Calculations on Y3Cu2Au [#164] with DFT (r2SCAN) yield a formation energy of -0.45 eV/atom. Calculations on La2Cu7Zn3 [#10] with DFT (r2SCAN) yield a plasma frequency of 4.51 eV, a rms Fermi velocity of 4.72 ×10⁵ m/s, a resistivity times mean free path of 12.3 ×10⁻¹⁶ Ω m², a lowest plasma frequency of 3.65 eV, a highest plasma frequency of 5.63 eV and a resistivity times mean free path along best axis of 8.72 ×10⁻¹⁶ Ω m². With DFT (r2SCAN), we obtain for YNiGa6 [#123] a permittivity at 633 nm (ε1) of 0.62 and a permittivity at 633 nm (ε2) of 26. With DFT (r2SCAN), we obtain for Pr2MgPdO6 [P21/c] a volume of 12.2 Å³/atom. Calculations on NaHg [#63] with DFT (r2SCAN) yield an interband ε2 (0.5 eV) of 91, an interband ε2 (0.75 eV) of 50, an interband ε2 (1 eV) of 16, an interband ε2 (1.25 eV) of 8.2, an interband ε2 (1.5 eV) of 6.8 and an interband ε2 (2 eV) of 2.7. With DFT (r2SCAN), we obtain for AgAu6 [#148] a resistivity times mean free path along worst axis of 10.6 ×10⁻¹⁶ Ω m². Calculations on WMnRh2 [#123] with DFT (r2SCAN) yield a field gradient Vzz (Rh) of 2.77 ×10²¹ V/m² and a field gradient's asymmetry (Rh) of 0.40. Calculations on LaMgPd2Ge2 [#164] with DFT (r2SCAN) yield a mean Bader basin volume (La) of 22.9 Å³, a mean Bader basin volume (Mg) of 5.6 Å³, a mean Bader basin volume (Pd) of 22.6 Å³ and a mean Bader basin volume (Ge) of 21.6 Å³. Calculations on mercury(II) selenide [#59] with r2SCAN+rVV10 yield a mean Bader basin volume (Hg) of 26.3 Å³ and a mean Bader basin volume (Se) of 29.5 Å³. Calculations on VWCrRh9 [#160] with DFT (r2SCAN) yield a magnetisation of 0.12 T and a spin polarisation at Fermi level of 26 %. With r2SCAN+rVV10, we obtain for KLiPa2Se5 [#140] a site moments (Pa) of 0.86 μB. Calculations on Co21Al2B6 [Fm-3m] with DFT (r2SCAN) yield a states at the Fermi level of 0.84 per eV per atom.